First-principles data

formula & case & functional & remark & calculated gap of the thin slab with its surface states (before the step) [eV] & highest occupied level of the slab (before the step, relative to vacuum) [eV] & lowest unoccupied level of the slab (before the step, relative to vacuum) [eV] & calculated gap of the thin slab with its surface states (at the transition state) [eV] & calculated gap of the thin slab with its surface states (after the step, with any gaseous product gone) [eV] & highest occupied level of the slab (after the step, with any gaseous product gone, relative to vacuum) [eV] \\
\hline
low-cristobalite SiO2(101) carrying 4.9 single (Q³) SiOH groups per 100 Å² & reaction Ga-O-H* + ZrCl4 → Ga-O-ZrCl3* + HCl (next cycle's ligand exchange; following O-H* + GaMe3 → O-GaMe2* + CH4 and then O-GaMe2* + H2O → O-GaMe(OH)* + CH4 and then O-GaMe(OH)* + H2O → O-Ga(OH)2* + CH4; the grafted Ga is bonded to one O and one OH of the surface), simulation box cross-sectional area: 1.63 nm2 & HSE06-D3(BJ)//r2SCAN+rVV10 & the starting surface has a lower form & 7.13 & -8.66 & -1.53 & 5.65 & 5.89 & -8.62 \\